DFT results

Q: What does HSE06 give for CaMgAuAl (1 0 0) [No. 12] (slab thickness = 10.3 Å)?
A: The calculated electronic band gap is 0.0 eV.

Task: estimate the r²SCAN+rVV10 result for La2CuNiRu2Ge4 [No. 21].
Answer: calculated electronic band gap 0.0 eV